Simulation summary

Formula; System; Functional; Remark; Isotropic static electronic polarizability [Å3]
gaseous Si(OMe)3(O2CH); name: (formato)trimethoxysilane; ωB97M-V without VV10//ωB97X-D3(BJ); not checked against measurements; 13.1